Simulation summary

AM05 run on GaMgRh2 (space group Fm-3m, no. 225), at the lattice parameters of MgRh2Si finished: density of states within about 0.2 eV of the Fermi level = 0.275 states/eV per atom, mean Fermi velocity = 8.051 10⁵ m/s
r2SCAN meta-GGA run on BrIP2Sr4 (space group R-3m, no. 166) finished: density = 3.853 g/cm³, mean distance to the nearest neighbour = 3.125 Å, lattice constant a = 4.499 Å, lattice constant c = 45.67 Å, mean distance from the P site to its 6 nearest neighbours = 3.015 Å